Calculated properties

Crystal, Case, Method, Hydrogen–chlorine distance for the bond that the reaction forms [Å], H–Cl Mayer BO (bond made in the reaction)
the reactant complex of the gas-phase protolysis MoCl4 + (CH3)2NNH2 → Mo(CH3N(CH3)NH)Cl3 + HCl, triplet, ωB97X-D3(BJ), 2.59, 0.03
reactant complex of the gas-phase reaction HfCpCl3 + C6H5OH → Hf(OC6H5)CpCl2 + HCl, "singlet; second reactant: a molecular model of a phenolic hydroxyl; surface modeled: an oxidised carbon mask, or a resist", ωB97X-D3(BJ), 2.24, 0.07